We ran rev-vdW-DF2 on the reaction Ni(PF3)* → Ni* + PF3* on Ni-terminated δ-Ni2Si(100) (axes b < a < c) precovered with 15.3 Si per nm² (supercell area of 1.05 nm²) (remark: this method missed its lab check on clean surfaces' barriers; it binds differently on the clean surface; the clean surface's value is doubtful) and found that its ΔETS relative to the clean surface (gas-phase reference for both) is 0.41 eV. We ran r2SCAN on C on B's site next to Si on B's site in h-BN (P63/mmc) (at the measured lattice, charge 0, atom: C with 3 N at 1.33 to 1.40 Å, part of the defect) and found that its QTAIM atomic charge of C in the ground state is 1.62 e. We ran HSE06 on a P_N-Ca_Ga pair in GaN (charge 0, spin 1/2, about C3v symmetry, nucleus: Ca with 4 N at 2.18 to 2.58 Å and 1 P at 2.61 Å, part of the defect, 2.61 Å from the atom with the most spin) (remark: the isotropic part lacks core polarization) and found that its Ca-43 hyperfine principal value with the smallest modulus is -16.2 MHz, its middle principal ⁴³Ca hyperfine interaction constant by absolute value is -16.2 MHz and its largest-magnitude principal value of the ⁴³Ca hyperfine tensor is -33.4 MHz. When an O vacancy in amorphous In-Sn-Zn oxide (In:Sn:Zn = 3:1:2) (mean over sites, Fermi level at the conduction band minimum, against ½O2) is calculated with HSE06 (relaxed in HSE06) (remark: a learned potential made the glass; not checked against measurements), the energy required to form the defect in charge state +2 is 2.22 eV. We ran r2SCAN+rVV10//rev-vdW-DF2 on the reaction Rh(C2H4)2(acac)* → Rh(C2H4)(acac)* + C2H4* on Rh(111) precovered with 15.9 Zn per nm² (1.57 nm² cell, acac: acetylacetonate) (remark: the same calculation in rev-vdW-DF2 missed its lab check on clean surfaces' barriers; the slab's lower magnetic state isn't used; it binds differently on the clean surface; the clean surface's value is doubtful) and found that its ΔETS relative to the clean surface (gas-phase reference for both) is 2.25 eV. When an N atom (bonded to 2 C and Mo) of intact adsorbed Mo(NMe2)4 on bare Mo(110) slab (surface concentration Γ = 0.89 nm⁻²) is calculated with r2SCAN on r2SCAN+rVV10 geometries (remark: partly dissociated, with a bond stretched by over 18%), the Q_Bader of N (ground state) is -1.16 e, the final-state partial charge on N from Bader analysis, including the charge of the core hole is -1.16 e and the extra electrons in the adsorbate's Bader volumes with the core hole relative to the ground state (overestimate of charge transfer) is 0.85. When the reaction O-H* + O-AlMe(OiPr)* → (O)2Al(OiPr)* + CH4 (later ligand exchange; following O-H* + AlMe2(OiPr) → O-AlMe(OiPr)* + CH4; the grafted Al is bonded to one O and one OH of the surface) on Si(100)-(2×1), with one OH and one H on each dimer, and every OH on the same side of the row (1.18 nm² cell) is calculated with HSE06-D3(BJ)//r2SCAN+rVV10 with a CCSD(T) cluster correction (remark: not checked against measurements), the energy of reaction including desorption of the gaseous product is -0.37 eV, the ΔE to the adsorbed products (before desorption) is -0.51 eV and the ΔE for desorption of the volatile product is 0.14 eV. When a Zn atom (bonded to 4 O; 3.10 Å from the defect) at interstitial H (charge +1; as a hydroxyl; nearest metals In at 2.6 Å, In at 2.6 Å, In at 2.8 Å, Zn at 2.9 Å and Zn at 3.1 Å) in amorphous InZnO_x (In/Zn = 1/1) is calculated with LAK on r2SCAN geometries (remark: such values missed their lab check; a learned potential made the glass), the zinc-67 quadrupolar coupling C_Q is -28.2 MHz. When the gas-phase proton-transfer reaction MoCl4F + HF → MoCl3F2 + HCl is calculated with PW6B95-D3(BJ)//ωB97X-D3(BJ) (remark: the same calculation in ωB97M-V missed its lab check on activation energies), the 298 K activation enthalpy for the doublet channel measured from the separated-reactant asymptote is 14.1 kJ/mol. We ran optB88-vdW on rev-vdW-DF2 geometries on an ordered monolayer of the alkyne C8H6 (R-C≡CH → RCC* + ½ H2, R = phenyl) on unfunctionalized RuAl(110) (molecules packed at 3.99 per nm², 2 to a cell) (remark: not checked against measurements; r2SCAN+rVV10's magnetism here may be an artefact; noisy by about 0.05 eV) and found that its work function of the surface without the monolayer is 4.92 eV. When a bilayer of GaSe-type Ga2SeTe (Se-Ga-Ga-Te from the bottom) on ZrSe2 in AbC CbbC stacking (sites labeled bottom to top, uppercase for anions and lowercase for cations, strained to the same lattice parameter) is calculated with rev-vdW-DF2 (remark: not checked against measurements; rough, as the gap is nearly or fully closed; sensitive to the choice of valence shells), the energy relative to AbC AccA stacking is 77.54 meV per unit cell and the spacing of the atomic planes bounding the van der Waals gap is 3.714 angstrom. When an O atom (neighbours Zn at 1.94 Å (which has 4 O), Zn at 1.95 Å (4 O), In at 2.11 Å (5 O); 3.9 Å from the defect) at an O vacancy (charge 0; the missing O was bonded to 1 In and 3 Zn; nearest metals Zn at 1.6 Å, Zn at 2.1 Å, Zn at 2.3 Å, In at 2.6 Å and Zn at 3.3 Å) in amorphous InZnO_x (In/Zn = 1/5) is calculated with HSE06 ΔSCF on r2SCAN geometries (remark: not checked against measurements; a learned potential made the glass), the ΔBE(O 1s) relative to the O mean in the defect-free film is -0.66 eV. When a Ga atom (bonded to 4 O; 3.73 Å from the defect) at an O vacancy holding one H (charge +1; as H on metal; the missing O was bonded to 1 Ga and 3 Zn; nearest metals Zn at 1.8 Å, Zn at 1.9 Å, Zn at 2.8 Å, Ga at 3.0 Å and Zn at 3.2 Å) in amorphous GaZnO_x (Ga/Zn = 1/2) is calculated with r2SCAN (remark: such values missed their lab check; a learned potential made the glass; includes a lasting rearrangement of the glass), the quadrupole interaction constant C_Q of the ⁷¹Ga nucleus is -11.8 MHz and the quadrupolar asymmetry is 0.83. We ran LAK with a full core hole on r2SCAN geometries on an O atom (neighbours Ga at 1.91 Å (which has 4 O), Ga at 1.97 Å (4 O), Ga at 2.09 Å (5 O), Zn at 2.25 Å (4 O); 2.0 Å from the defect) at an O vacancy (charge +2; the missing O was bonded to 2 Ga and 1 Zn; nearest metals Zn at 1.9 Å, Ga at 1.9 Å, Ga at 3.0 Å, Zn at 3.3 Å and Ga at 3.5 Å) in amorphous GaZnO_x (Ga/Zn = 2/1) (remark: such values missed their lab check; a learned potential made the glass) and found that its E_onset(with defect) − E_onset(without defect) for the same atom's O K-edge absorption is -1.15 eV and its O K-edge XAS centroid shift vs. the same atom in the defect-free structure is -0.57 eV. When the band of the bend of CH bonded to two C and Pt (mixed with the rock of CH3 bonded to Pt; the 5th highest in wavenumber of 5 such; 3 modes per cell) at the reacting site after the step Pt(MeCp)Me3 → C9H15Pt* + H* (Pt(MeCp)Me3 dissociates at a C-H bond of the ring's methyl) on Ru(0001), with a quarter layer of O in hcp hollows (2×2) (1.0 nm² surface cell) is calculated with r2SCAN+rVV10 (remark: not checked against measurements; the product may have lower forms), the infrared band strength per cell for out-of-plane polarisation is 17 km/mol. When a Ga atom (bonded to 4 O at 1.81 to 1.89 Å) in amorphous GaZnO_x (Ga/Zn = 1/5) (melt-quench model no. 6, without defects) is calculated with LAK on r2SCAN geometries (remark: such values missed their lab check; a learned potential made the glass; the sign means little, as η is near 1), the quadrupole interaction constant C_Q of the ⁷¹Ga nucleus is -12.0 MHz.